Simulation summary

- thermal-mode ALD Ir on Ir(211) (precursor: Ir(CH2CHCH2)3, co-reactant: HCOOH), doses: 10 Pa for 2 s then 100 Pa for 10 s, with 5 s purges: a mean-field microkinetic model on r2SCAN+rVV10//rev-vdW-DF2 (worse than guessing on published processes) (remark: this model missed its lab check; every site acts as a step edge in the model; the precursor already loosens a ligand as it lands; the model has no sink for the precursor's carbon, so any that stays limits growth; unlimited, CVD-like growth from an endless supply of gas, with solid C favoured) net number of Ir atoms deposited per unit area per cycle at 100 °C 15 atoms/nm², net number of Ir atoms deposited per unit area per cycle at 200 °C 3900 atoms/nm², net number of Ir atoms deposited per unit area per cycle at 400 °C 36 atoms/nm²